ScSe5 (Cmcm, orthorhombic) was studied in r²SCAN, where its theoretical density equals 4.52 g cm⁻³, its formation energy ΔEcp relative to the most competing phases equals 130 meV atom⁻¹, its cohesive energy equals 3.47 eV per atom and its electronic DOS g(EF) equals 0.23 per eV per atom. Within r²SCAN, Nb3Se4 (P6_3/m, hexagonal) is found to have a theoretical density of 6.41 g cm⁻³, a formation energy ΔEcp relative to the most competing phases of -48 meV atom⁻¹, a cohesive energy of 5.23 eV per atom and an electronic DOS g(EF) of 0.46 per eV per atom. Ca2SnCl6 (P-31m, trigonal) was studied in r2SCAN+rVV10, where its theoretical density equals 2.70 g cm⁻³, its formation energy ΔEcp relative to the most competing phases equals 41 meV atom⁻¹ and its cohesive energy equals 3.99 eV per atom. Within r²SCAN, ZrAl2Ge (I-4m2, tetragonal) is found to have a theoretical density of 5.30 g cm⁻³, a formation energy ΔEcp relative to the most competing phases of 60 meV atom⁻¹, a cohesive energy of 4.64 eV per atom and an electronic DOS g(EF) of 0.18 per eV per atom.